{"formula": "LaYMo2N6", "sg": "C2/c", "xc": "r2SCAN", "net magnetization [μ_B/atom]": 0.00}
{"formula": "FeScGeSe5", "sg": "P2_1/m", "xc": "r²SCAN+rVV10", "maximum local moment m_max [Bohr magnetons]": 3.30, "saturation magnetisation μ_0M_s [T]": 0.00, "ferromagnetic stabilization energy relative to the lowest competing magnetic order [meV per magnetic atom]": -321}
{"formula": "MgVSiO4(0 0 1) slab", "sg": "Imma", "xc": "r²SCAN+U", "ionisation energy [eV]": 3.83}
{"formula": "HgMnS2", "sg": "I-42d", "xc": "r2SCAN", "mean atomic volume [Å^3/atom]": 23.5}
{"formula": "Ti2V(01-11) slab", "sg": "P-3m1", "xc": "r²SCAN+D4", "workfunction [eV]": 4.13}
{"formula": "RuO2", "sg": "P42/mnm", "case": "no spin", "xc": "r2SCAN", "density [g/cc]": 7.09, "E_coh [eV per atom]": 5.18, "density of states at the Fermi level [per eV per atom]": 0.486, "experimental value": "RuO2 (P42/mnm): cohesive energy 5.02 eV per atom (heats of formation); RuO2 (tetragonal, P42/mnm): density 6.97 g/cm³ (relative density)"}
{"formula": "Fr4CuGaTe4", "sg": "I222", "xc": "HSE06", "calculated bandgap [eV]": 2.13}
{"formula": "InGa3S6", "sg": "P1", "xc": "r²SCAN+rVV10", "density [g/cc]": 3.81, "energy above the lowest-energy combination of other phases [meV atom⁻¹]": 19, "E_coh [eV per atom]": 3.81}
{"formula": "La2Ni17", "sg": "P6/mmm", "xc": "r2SCAN", "maximum local moment m_max [Bohr magnetons]": 0.85, "saturation magnetisation μ_0M_s [T]": 0.40, "magnitude of the spin polarisation of the Fermi-level density of states [%]": 70, "ferromagnetic stabilization energy relative to the lowest competing magnetic order [meV per magnetic atom]": 18}
{"formula": "Ti2NbV", "sg": "Imm2", "xc": "r2SCAN", "shear modulus [GPa]": 35, "Young's modulus (Y) [GPa]": 96}
{"formula": "V2NiIn5", "sg": "P4/mbm", "xc": "LDA", "shear modulus [GPa]": 61, "Young's modulus (Y) [GPa]": 154}
{"formula": "GaMo3N5", "sg": "P2_1/m", "xc": "r2SCAN", "formation energy [eV per atom]": -0.48}
{"formula": "AgBiTeSe", "sg": "R3m", "xc": "r²SCAN+rVV10", "bulk modulus B0 [GPa]": 61}
{"formula": "Th2BeSi", "sg": "R3m", "xc": "r2SCAN", "density [g/cc]": 8.64, "energy above the lowest-energy combination of other phases [meV atom⁻¹]": 135, "E_coh [eV per atom]": 5.47, "density of states at the Fermi level [per eV per atom]": 0.54}
{"formula": "Zr3As", "sg": "I4/mmm", "xc": "r2SCAN", "formation energy [eV per atom]": -0.41}
{"formula": "CaBe3O4", "sg": "P-62c", "xc": "HSE06", "formation energy [eV per atom]": -2.83}
{"formula": "Ac2O3", "sg": "P-3m1", "xc": "r2SCAN", "calculated minimum direct band gap [eV]": 4.33}
{"formula": "In2RuO6", "sg": "P-31m", "xc": "r2SCAN", "formation energy [eV per atom]": -1.26}
{"formula": "ordered Mg0.5Cd0.5O", "sg": "R-3m", "xc": "r2SCAN", "mean atomic volume [Å^3/atom]": 11.2}
{"formula": "AlWO2Cl4", "sg": "C2/m", "xc": "r2SCAN", "maximum local moment m_max [Bohr magnetons]": 0.37, "saturation magnetisation μ_0M_s [T]": 0.00, "ferromagnetic stabilization energy relative to the lowest competing magnetic order [meV per magnetic atom]": -6}
{"formula": "K3BaNb2As4", "sg": "Cm", "case": "double counting: fixed, bands: r2scan, kelvin: 600", "xc": "r²SCAN+DMFT at 600 K with a fixed double counting, paramagnetic", "band gap of the paramagnetic state from DMFT [eV]": 0.0, "largest screened local moment along one axis from paramagnetic DMFT [Bohr magnetons]": 0.41, "max. local √⟨m_z²⟩ (DMFT) [Bohr magnetons]": 1.68}
{"formula": "Ti5O8", "sg": "Cmcm", "xc": "r²SCAN+U", "shear modulus [GPa]": 60, "Young's modulus (Y) [GPa]": 158}
{"formula": "Mg3V2O5", "sg": "Immm", "xc": "r²SCAN+U", "maximum local moment m_max [Bohr magnetons]": 2.18, "saturation magnetisation μ_0M_s [T]": 0.00, "ferromagnetic stabilization energy relative to the lowest competing magnetic order [meV per magnetic atom]": -256}
{"formula": "BaGeO2", "sg": "P-1", "xc": "r2SCAN", "mean atomic volume [Å^3/atom]": 18.3}